According to HSE06 on r2SCAN geometries, a Ga atom (bonded to 5 O; 3.36 Å from the defect) at interstitial H (charge -1; as H on metal; nearest metals Ga at 1.5 Å, Zn at 2.5 Å, In at 2.6 Å, Zn at 2.9 Å and In at 3.3 Å) in amorphous InGaZnO4 (cooled at 270 K/ps) (remark: such values missed their lab check; a learned potential made the glass; usually not the lowest form at this charge) has a NQCC C_Q for Ga-71 of 11.8 MHz.